Calculated properties

Pd5Au2Zn (No. 139)
functional: DFT (r2SCAN)
ε″ (interband, 0.5 eV): 75
ε″ (interband, 0.75 eV): 48
ε″ (interband, 1 eV): 35
ε″ (interband, 1.25 eV): 32
ε″ (interband, 1.5 eV): 22
ε″ (interband, 2 eV): 14

BaCa2MgPt (No. 123)
functional: DFT (r2SCAN)
ε″ (interband, 0.5 eV): 23
ε″ (interband, 0.75 eV): 22
ε″ (interband, 1 eV): 23
ε″ (interband, 1.25 eV): 20
ε″ (interband, 1.5 eV): 17
ε″ (interband, 2 eV): 10

Sc3Te4 (No. 65)
functional: r²SCAN+rVV10
ε″ (interband, 3 eV): 7.6
ε″ (interband, 5 eV): 7.7

SrPtZn2 (R-3m)
functional: DFT (r2SCAN)
ε″ (interband, 0.5 eV): 31
ε″ (interband, 0.75 eV): 31
ε″ (interband, 1 eV): 27
ε″ (interband, 1.25 eV): 20
ε″ (interband, 1.5 eV): 13
ε″ (interband, 2 eV): 9.9

SmMg2Cu9 (No. 194)
functional: DFT (r2SCAN)
ε″ (interband, 0.5 eV): 174
ε″ (interband, 0.75 eV): 84
ε″ (interband, 1 eV): 46
ε″ (interband, 1.25 eV): 26
ε″ (interband, 1.5 eV): 15
ε″ (interband, 2 eV): 8.4

GdPdTl (No. 189)
functional: DFT (r2SCAN)
ε″ (interband, 3 eV): 14
ε″ (interband, 5 eV): 7.0

Sr2AuGa4Al3 (No. 115)
functional: DFT (r2SCAN)
ε″ (interband, 3 eV): 17
ε″ (interband, 5 eV): 5.0

Pd8AgSi2 (No. 71)
functional: DFT (r2SCAN)
ε″ (interband, 3 eV): 10
ε″ (interband, 5 eV): 5.0

La2MgCu4Ga3 (No. 115)
functional: DFT (r2SCAN)
ε″ (interband, 0.5 eV): 110
ε″ (interband, 0.75 eV): 56
ε″ (interband, 1 eV): 35
ε″ (interband, 1.25 eV): 27
ε″ (interband, 1.5 eV): 18
ε″ (interband, 2 eV): 12

MoNi4Pt3 (No. 139)
functional: DFT (r2SCAN)
ε″ (interband, 0.5 eV): 132
ε″ (interband, 0.75 eV): 108
ε″ (interband, 1 eV): 78
ε″ (interband, 1.25 eV): 62
ε″ (interband, 1.5 eV): 47
ε″ (interband, 2 eV): 32

Mg2Pd2Zn3 (No. 12)
functional: DFT (r2SCAN)
ε″ (interband, 0.5 eV): 74
ε″ (interband, 0.75 eV): 43
ε″ (interband, 1 eV): 29
ε″ (interband, 1.25 eV): 21
ε″ (interband, 1.5 eV): 14
ε″ (interband, 2 eV): 15

NiCuIn4 (No. 140)
functional: DFT (r2SCAN)
ε″ (interband, 0.5 eV): 86
ε″ (interband, 0.75 eV): 46
ε″ (interband, 1 eV): 36
ε″ (interband, 1.25 eV): 28
ε″ (interband, 1.5 eV): 27
ε″ (interband, 2 eV): 23

Co7Ni9 (No. 221)
functional: DFT (r2SCAN)
ε″ (interband, 3 eV): 11
ε″ (interband, 5 eV): 4.9

ScMg2Sb (P4/mmm)
functional: DFT (r2SCAN)
ε″ (interband, 3 eV): 15
ε″ (interband, 5 eV): 9.1

BiSc4Te3 (No. 65)
functional: r²SCAN+rVV10
ε″ (interband, 3 eV): 7.6
ε″ (interband, 5 eV): 8.6

Ti3MoC4 (No. 166)
functional: DFT (r2SCAN)
ε″ (interband, 3 eV): 24
ε″ (interband, 5 eV): 13

La3Ni4Zn2 (C2/m)
functional: DFT (r2SCAN)
ε″ (interband, 0.5 eV): 78
ε″ (interband, 0.75 eV): 61
ε″ (interband, 1 eV): 37
ε″ (interband, 1.25 eV): 30
ε″ (interband, 1.5 eV): 24
ε″ (interband, 2 eV): 20

Y5AuZn2 (No. 140)
functional: DFT (r2SCAN)
ε″ (interband, 0.5 eV): 89
ε″ (interband, 0.75 eV): 51
ε″ (interband, 1 eV): 41
ε″ (interband, 1.25 eV): 36
ε″ (interband, 1.5 eV): 27
ε″ (interband, 2 eV): 12

PdCuAu14 (No. 123)
functional: DFT (r2SCAN)
ε″ (interband, 3 eV): 7.4
ε″ (interband, 5 eV): 4.8

Ca4InSnN2 (No. 38)
functional: DFT (r2SCAN)
ε″ (interband, 3 eV): 11
ε″ (interband, 5 eV): 4.8

Mg3Rh4Sb (No. 166)
functional: DFT (r2SCAN)
ε″ (interband, 3 eV): 10
ε″ (interband, 5 eV): 7.6

SrZnGa2Al (No. 119)
functional: DFT (r2SCAN)
ε″ (interband, 3 eV): 21
ε″ (interband, 5 eV): 5.5

Sr2Ca2Zn3Si5 (No. 187)
functional: DFT (r2SCAN)
ε″ (interband, 3 eV): 13
ε″ (interband, 5 eV): 7.4

rock-salt AgF (Fm-3m)
functional: DFT (r2SCAN)
ε″ (interband, 0.5 eV): 0.00
ε″ (interband, 0.75 eV): 0.00
ε″ (interband, 1 eV): 0.00
ε″ (interband, 1.25 eV): 0.00
ε″ (interband, 1.5 eV): 0.31
ε″ (interband, 2 eV): 1.8

TaNbPd6 (No. 25)
functional: DFT (r2SCAN)
ε″ (interband, 0.5 eV): 38
ε″ (interband, 0.75 eV): 25
ε″ (interband, 1 eV): 23
ε″ (interband, 1.25 eV): 24
ε″ (interband, 1.5 eV): 24
ε″ (interband, 2 eV): 30

Ag3Au2Zn9 (No. 12)
functional: DFT (r2SCAN)
ε″ (interband, 0.5 eV): 91
ε″ (interband, 0.75 eV): 68
ε″ (interband, 1 eV): 54
ε″ (interband, 1.25 eV): 43
ε″ (interband, 1.5 eV): 30
ε″ (interband, 2 eV): 20

Cu(O2)F (C2221)
functional: r²SCAN+rVV10
ε″ (interband, 3 eV): 1.8
ε″ (interband, 5 eV): 0.27

VO2Te (C2/m)
functional: r²SCAN+U+rVV10
ε″ (interband, 0.5 eV): 0.96
ε″ (interband, 0.75 eV): 1.8
ε″ (interband, 1 eV): 2.7
ε″ (interband, 1.25 eV): 2.2
ε″ (interband, 1.5 eV): 5.2
ε″ (interband, 2 eV): 4.1

NiAl5 (No. 140)
functional: DFT (r2SCAN)
ε″ (interband, 3 eV): 21
ε″ (interband, 5 eV): 5.8

Zn9In3Ga2 (No. 71)
functional: DFT (r2SCAN)
ε″ (interband, 0.5 eV): 231
ε″ (interband, 0.75 eV): 108
ε″ (interband, 1 eV): 60
ε″ (interband, 1.25 eV): 44
ε″ (interband, 1.5 eV): 31
ε″ (interband, 2 eV): 16

ScZrNiCu (F-43m)
functional: DFT (r2SCAN)
ε″ (interband, 0.5 eV): 87
ε″ (interband, 0.75 eV): 48
ε″ (interband, 1 eV): 23
ε″ (interband, 1.25 eV): 12
ε″ (interband, 1.5 eV): 9.9
ε″ (interband, 2 eV): 9.6

La3Pt2AuIn3 (No. 189)
functional: DFT (r2SCAN)
ε″ (interband, 0.5 eV): 37
ε″ (interband, 0.75 eV): 21
ε″ (interband, 1 eV): 23
ε″ (interband, 1.25 eV): 31
ε″ (interband, 1.5 eV): 35
ε″ (interband, 2 eV): 17